According to SG4, AgAuIn4 (space group No. 97) (remark: doubtful) has a DOS near E_F (about ±0.4 eV) of 0.339 states/eV per atom. According to LDA, the (100) surface of LaCu2GaGe (space group P4/nmm) (6.3 Å film) (remark: doubtful: it includes the strain energy of another functional's geometry) has a γ_surf of 1.5 J m-2. According to PBEsol, ordered In0.5Al0.5SbAs2 (space group No. 82) has a formation energy of 0.1 eV atom⁻¹. At the TPSS level, V2Au (space group Fmmm) shows a calculated energy gap of 0.0 eV. At the HSEsol level, the ordered In0.25Al0.75P0.75Sb0.25 (11-20) surface (space group No. 160) (4.1 Å thick film) shows an EA of 3.5 eV. According to rSCAN, Be incorporated on the Si sublattice (Be_Si) in A15 V3Si (site fraction 1/8) (remark: doubtful: it includes the strain energy of another functional's geometry) has a substitution energy E_sub of 2.2 eV. At the r²SCAN level, Au incorporated on the Si sublattice (Au_Si) in wurtzite SiC (with 4.17% gold) shows a lattice constant a of 3.093 Å, a lattice parameter c of 5.085 Å, an average distance from the dopant site to its 4 nearest neighbors of 2.138 Å and a ΔV/V (per-atom volumes) of 1.919 %. According to PBEsol, Na2LaSbTe2S2 (space group No. 10) has an elastic-constant Debye temperature T_D of 226.1 K. At the PBEsol+DMFT level, Ni incorporated on the Co sublattice (Ni_Co) in L21 TaCo2Al (site fraction 1/16) shows a largest paramagnetic-state d-shell local moment at long times of 0.514 μB and a largest instantaneous d-shell moment m_inst of 1.463 μB. According to r²SCAN, ordered Mg0.5Hg0.5S (space group No. 8) has a volume of 24 A^3/atom. According to BEEF-vdW, the AlVO4 (001) surface (space group No. 12) (18.1 Å thick film) has an EA of 5.2 eV. At the rVV10 level, neutral B at an interstitial site (B_i) in ScHf6N8 (space group No. 225) (60-atom supercell, elemental reference states) (remark: doubtful: it includes the strain energy of another functional's geometry) shows a formation enthalpy of 1.1 eV. According to r²SCAN, the TiCoNiGa (110) surface (space group No. 216) (6.1 Å thick film) has a DOS near E_F (about ±0.2 eV) of 0.418 states/eV per atom, an electron spin polarization in an energy window around E_F of -2.94 % and a max. atomic spin moment m_s of 1.074 μB. At the PBEsol level, Pb incorporated on the Nb sublattice (Pb_Nb) (5-fold site) in tetragonal Nb4N3 (site fraction 1/20) shows a DOS near E_F (about ±0.4 eV) of 0.417 states/eV per atom. According to r2SCAN+D3(BJ), the (10-10) surface of Sc3AgAl3Ge2 (space group P-62m) (11.7 Å film) has a DOS near E_F (about ±0.2 eV) of 0.484 states/eV per atom. According to SG4, NbRu6Al5 (space group No. 71) (remark: doubtful: it includes the strain energy of another functional's geometry) has a formation energy of -0.6 eV atom⁻¹. According to r2SCAN+D3(BJ)-ATM, Ge on a lattice site (Ge_Ti) (14-fold site) in omega-phase Ti (site fraction 1/36) has a DOS near E_F (about ±0.4 eV) of 0.989 states/eV per atom. According to LDA, the MgCdZnSe3 (10-10) surface (space group No. 186) (3.6 Å thick film) has an ionization potential of 6.0 eV. At the r²SCAN level, the (11-20) surface of CoAg2Cu (space group R3m) (6.8 Å film) shows a magnetization M of 0.5 μB/atom. At the r2SCAN+SOC level, Ag substituting for Mo (next to 4 Nb and 4 W) in Nb3W2Mo4 (space group P-3m1) (1 in 16) shows a DOS near E_F (about ±0.4 eV) of 0.551 states/eV per atom. According to HSE06, Ca3CoRhO6 (space group No. 167) has a max. atomic spin moment m_s of 3.090 μB. Experimentally, Ca3CoRhO6 (R-3c) has an ordered moment of 3.7 μB (for Co, along c, ordered trigonal prismatic Co site, neutron diffraction). At the r²SCAN level, the Ti5Ru6Sb (001) surface (space group No. 71) (6.5 Å thick film) shows a DOS near E_F (about ±0.2 eV) of 0.702 states/eV per atom. According to LDA, the MnAgZn (110) surface (space group No. 129) (3.9 Å thick film) (remark: doubtful: it includes the strain energy of another functional's geometry) has a γ_surf of 1.8 J m-2. According to PBEsol, Au2CuSn3 (space group No. 11) has a DOS near E_F (about ±0.4 eV) of 0.360 states/eV per atom.